Simulation summary

We ran r2SCAN+rVV10 on C10H8CaO11Zn [#13] and found that its electron mass 15° off the [10−1] direction is 1.3 m_e and its electron mass 21° off the [101] direction is 3.1 m_e.
When ScCmO3 [#62] is calculated with DFT-r2SCAN, the electron effective mass along [010] is 2.8 m_e, the electron effective mass along a is 2.8 m_e and the electron effective mass along c is 4.7 m_e.
We ran DFT-r2SCAN on Th2H2Se3 [#71] and found that its electron effective mass along a is 0.48 m_e, its electron effective mass along c is 1.8 m_e and its electron effective mass along [010] is 3.0 m_e.
We ran DFT-r2SCAN on Ra2SnO4 [I4/mmm] and found that its in-plane (ab) electron effective mass is 0.33 m_e and its electron effective mass along c is 0.32 m_e.
We ran DFT-r2SCAN on Na3CrH7 [#8] and found that its effective electron mass at 18° to the a direction is 0.96 m_e and its conduction-band effective mass at 18° from the normal to the (001) plane is 1.1 m_e.
We ran r2SCAN+rVV10 on Na5CeSe4 [Immm] and found that its electron effective mass along a is 7.2 m_e.
We ran DFT-r2SCAN on MgVTeO6 [P-31c] and found that its in-plane (ab) electron effective mass is 2.2 m_e.
When K3SeF7 [P4/mbm] is calculated with DFT-r2SCAN, the in-plane (ab) electron effective mass is 14 m_e and the electron effective mass along c is 1.2 m_e.